Calculated properties

Compound	Space group	Case	Functional	Remark	Result
CoF3	R-3c	(10-10) surface, 4.4 Å film	PBE	not the ground state	mean nearest-neighbour distance 1.861 Å; film thickness (nucleus to nucleus) 4.997 Å; smallest interatomic separation 1.729 Å
tetragonal ordered HgS0.8Se0.2(100) surface	I-4m2, tetragonal	6.3 Å thin film	PBEsol	-	mean nearest-neighbour distance 2.505 Å; film thickness (nucleus to nucleus) 4.703 Å; smallest interatomic separation 2.465 Å
hexagonal LuThAl6(11-20) surface	P-6m2, hexagonal	12.6 Å thin film	r2SCAN	-	mean nearest-neighbour distance 2.796 Å; film thickness (nucleus to nucleus) 12.27 Å; smallest interatomic separation 2.667 Å
rock-salt InAs(001) surface	-	8.5 Å thin film	PBEsol	-	mean nearest-neighbour distance 2.787 Å; film thickness (nucleus to nucleus) 5.745 Å; smallest interatomic separation 2.751 Å
orthorhombic WMo2(010) surface	Cmmm, orthorhombic	6.6 Å thin film	LDA	-	mean nearest-neighbour distance 2.633 Å; film thickness (nucleus to nucleus) 4.270 Å; smallest interatomic separation 2.624 Å
L10 CuNi(110) surface	P4/mmm, tetragonal	8.7 Å thin film	PBEsol	-	mean nearest-neighbour distance 2.437 Å; film thickness (nucleus to nucleus) 6.967 Å; smallest interatomic separation 2.410 Å
β-MnO2(001) surface	-	5.8 Å thin film	PBE	not the ground state	mean nearest-neighbour distance 1.785 Å; film thickness (nucleus to nucleus) 4.523 Å; smallest interatomic separation 1.750 Å
trigonal Be2BiI(11-20) surface	P3m1, trigonal	6.2 Å thin film	PBEsol	doubtful: the cells may differ in a second way, such as a distortion that only some of them made, so their differences needn't come from the stated change	mean nearest-neighbour distance 2.290 Å; film thickness (nucleus to nucleus) 4.052 Å; smallest interatomic separation 2.096 Å
SnSSe	P63mc	sheet, 2 layers	PBE+D3(BJ)	-	mean nearest-neighbour distance 2.639 Å; distance between the outermost atomic planes 8.981 Å; average layer spacing d_avg 5.904 Å
orthorhombic ordered W0.5Mo0.5Si2(010) surface	Cmmm, orthorhombic	3.9 Å thin film	PBEsol	-	mean nearest-neighbour distance 2.497 Å; film thickness (nucleus to nucleus) 2.458 Å; smallest interatomic separation 2.458 Å
HfTiSbP	P63mc	(11-20) surface, 3.7 Å film	PBE	-	mean nearest-neighbour distance 2.523 Å; film thickness (nucleus to nucleus) 3.232 Å; smallest interatomic separation 2.403 Å
monoclinic AlCl3	C2/m, monoclinic	2D slab, 3L	PBE+D3(BJ)	-	mean nearest-neighbour distance 2.331 Å; distance between the outermost atomic planes 14.43 Å; average layer spacing d_avg 5.878 Å
tetragonal rutile VO2(001) surface	-	5.7 Å thin film	PBE	-	mean nearest-neighbour distance 1.778 Å; film thickness (nucleus to nucleus) 4.483 Å; smallest interatomic separation 1.745 Å
Pt2Mo-type MoNi2	Immm	(110) surface, 6.3 Å film	PBEsol	-	mean nearest-neighbour distance 2.504 Å; film thickness (nucleus to nucleus) 4.117 Å; smallest interatomic separation 2.494 Å
monoclinic MnCoSb4(110) surface	P2/m, monoclinic	5.7 Å thin film	PBEsol	-	mean nearest-neighbour distance 2.387 Å; film thickness (nucleus to nucleus) 3.589 Å; smallest interatomic separation 1.942 Å
AgAl	R-3m	(0001) surface, 9.0 Å film	PBE	-	mean nearest-neighbour distance 2.786 Å; film thickness (nucleus to nucleus) 6.675 Å; smallest interatomic separation 2.786 Å
hexagonal Mo3Sn(0001) surface	P63/mmc, hexagonal	4.7 Å thin film	PBEsol	-	mean nearest-neighbour distance 2.665 Å; film thickness (nucleus to nucleus) 3.052 Å; smallest interatomic separation 2.589 Å
rhombohedral Al2NP(10-10) surface	R-3m, rhombohedral	5.4 Å thin film	PBEsol	-	mean nearest-neighbour distance 2.039 Å; film thickness (nucleus to nucleus) 5.210 Å; smallest interatomic separation 1.797 Å
InGaP2	Pmn21	(100) surface, 6.0 Å film	PBEsol	-	mean nearest-neighbour distance 2.378 Å; film thickness (nucleus to nucleus) 4.547 Å; smallest interatomic separation 2.302 Å
rhombohedral Zn3GeO4(11-20) surface	R3m, rhombohedral	8.5 Å thin film	PBE	-	mean nearest-neighbour distance 1.912 Å; film thickness (nucleus to nucleus) 8.071 Å; smallest interatomic separation 1.834 Å
monoclinic TiVCo2Si2(010) surface	P21/m, monoclinic	7.3 Å thin film	PBE	-	mean nearest-neighbour distance 2.329 Å; film thickness (nucleus to nucleus) 5.874 Å; smallest interatomic separation 2.240 Å
η-AuSn4(001) surface	Ccce, orthorhombic	6.7 Å thin film	PBE	-	mean nearest-neighbour distance 2.737 Å; film thickness (nucleus to nucleus) 4.896 Å; smallest interatomic separation 2.722 Å
monoclinic CuIn2(010) surface	C2/m, monoclinic	5.2 Å thin film	PBEsol	-	mean nearest-neighbour distance 2.608 Å; film thickness (nucleus to nucleus) 3.470 Å; smallest interatomic separation 2.428 Å
CuPt-ordered Ga2AsSb	R3m	(11-20) surface, 6.3 Å film	PBEsol	-	mean nearest-neighbour distance 2.508 Å; film thickness (nucleus to nucleus) 4.875 Å; smallest interatomic separation 2.443 Å
AgO	-	(101) surface slab, thickness ~8 Å, C replacing the outermost O atoms	PBEsol	-	mean nearest-neighbour distance 2.022 Å; distance between the outermost atomic planes 6.452 Å; nearest-neighbor distance between a substituted site and the rest of the film 1.943 Å
orthorhombic ordered Mg0.5CdZn0.5SO(110) surface	Amm2, orthorhombic	7.0 Å thin film	PBE	-	mean nearest-neighbour distance 2.071 Å; film thickness (nucleus to nucleus) 6.282 Å; smallest interatomic separation 1.872 Å
tetragonal WGe2(100) surface	I4/mmm, tetragonal	6.7 Å thin film	PBE	-	mean nearest-neighbour distance 2.646 Å; film thickness (nucleus to nucleus) 5.192 Å; smallest interatomic separation 2.600 Å
trigonal ordered W0.5Mo0.5N(11-20) surface	P3m1, trigonal	4.4 Å thin film	PBEsol	-	mean nearest-neighbour distance 1.954 Å; film thickness (nucleus to nucleus) 3.161 Å; smallest interatomic separation 1.909 Å
hcp Rh(10-11) surface	P63/mmc, hexagonal	10.4 Å thin film	PBE	-	mean nearest-neighbour distance 2.663 Å; film thickness (nucleus to nucleus) 8.518 Å; smallest interatomic separation 2.646 Å
L10 NiFe(110) surface	P4/mmm, tetragonal	5.2 Å thin film	PBEsol	-	mean nearest-neighbour distance 2.446 Å; film thickness (nucleus to nucleus) 3.472 Å; smallest interatomic separation 2.434 Å
C40 NbSi2	P6222	(0001) surface, 8.8 Å film	r2SCAN	-	mean nearest-neighbour distance 2.567 Å; film thickness (nucleus to nucleus) 6.598 Å; smallest interatomic separation 2.547 Å
tetragonal Be2Cd3S4Te(100) surface	I-4m2, tetragonal	3.9 Å thin film	PBEsol	-	mean nearest-neighbour distance 2.221 Å; film thickness (nucleus to nucleus) 6.237 Å; smallest interatomic separation 1.985 Å